Simulation summary

According to GGA-PBEsol, CoTiSi (No. 189) has a density of electronic states g(E) within roughly 0.2 eV on either side of the Fermi level of 0.725 states/eV per atom.
According to PET-OMat-S (machine-learned potential), ordered In0.75Ga0.25As0.5Sb0.5 (No. 160) has a C44 of 19.90 GPa.
At the GGA-PBE level, a sheet of V2S2SeTe shows a density of electronic states g(E) within roughly 0.2 eV on either side of the Fermi level of 0.434 states/eV per atom, a DOS spin polarization near E_F of -40.47 % and a largest single-site spin moment (m_max) of 0.826 μ_B.
At the PET-OMAD-S+D3(BJ) (machine-learned potential) level, Si5C4Ge (I-4) (+1% biaxial strain in the (001) plane) shows a lowest optical-branch frequency at the BZ center (negative for an imaginary mode) of 231.6 cm⁻¹.
At the HSE06@PBE level, Lu2Ge2O5 (No. 164) (at a pressure of 6 GPa) shows a computed E_g (direct) of 1.744 eV.
According to PBE0@PBE, Nb2Pb4O9 (No. 164) has a computed band-gap energy of 4.18 eV.
According to GGA-PBEsol, VCsBr3 (No. 194) (+4.5% (10-10) biaxial strain) (remark: not the ground state; without LO-TO splitting) has a highest optical phonon frequency at Γ of 272 cm⁻¹.
At the PBEsol+U level, VTiO4 (No. 65) shows a magnetic moment of 0.17 μB/atom.